DFT-r2SCAN predicts that a neutral Ge vacancy (next to 3 Ge and 1 Sn) in SnGe3 [P63mc] (32-atom cell) (remark: doubtful: the moment doesn't fit the electron count, so bands are partly filled on this k-mesh) has a calculated energy gap between occupied and unoccupied states of 0.000 eV.

DFT-PBE predicts that ordered Sn₀.₅Si₀.₅C [P3m1] has a compression modulus of 157 GPa.

DFT-r2SCAN gives Nb₆B₃C [Amm2] an enthalpy of formation of -0.62 eV atom⁻¹.

DFT-PBEsol gives a neutral Au vacancy in fcc Au (27 atoms/cell) (remark: doubtful) a near-Fermi-level density of states (DOS, window half-width ≈ 0.4 eV) of 0.256 states/eV per atom.

DFT-PBEsol gives ordered CsBr₀.₇₅Cl₀.₂₅ [Im-3m] an orientationally averaged electronic relative permittivity ε_r,∞ of 3.134, a mean long-wavelength refractive index of 1.770 and a n_e − n_o of 0.000.

DFT-PBEsol gives the (111) facet of LaB₆ [Pm-3m] (4.8 Å thick film) an ionization potential of 4.13 eV.

PW91 predicts that Lu2Si4TaNbO16 [P-4m2] has a hole effective mass m_h* harmonically averaged over directions of 4.164 m_0.

DFT-PBE gives the (001) facet of Ag [Fm-3m] (12.4 Å thick film) an E_vac − E_F of 4.24 eV. Measurements on it find a work function of 4.64 eV (fcc, single crystal, (001) face).

DFT-HSE06 predicts that a nanosheet of GeSb₂Te₄ [R3m] (1 monolayer) (remark: doubtful) has an ionization potential of 4.67 eV.

DFT-PBEsol gives HfTiO4 [P21] a cell parameter a of 4.837 angstrom, a lattice parameter b of 4.934 angstrom, a c of 5.085 angstrom, a ρ of 7.947 g/cc, a mean nearest-neighbor separation of 1.959 angstrom and a lattice parameter β (conventional cell) of 90.08 deg. Experimentally, HfTiO4 (Pbcn) has a density of 7.21 g/cm³.

DFT-r2SCAN gives the (100) facet of Rb₂SiBrI₅ [I4mm] (3.9 Å thick film) a surface energy of 0.11 J/m2.

DFT-r2SCAN gives Al₃In₃S₇ [Pm] (remark: doubtful: it includes the strain energy of another functional's geometry) a mixing enthalpy with respect to P21/m In₆S₇ and P21/m Al₆S₇ of -20.70 meV/atom.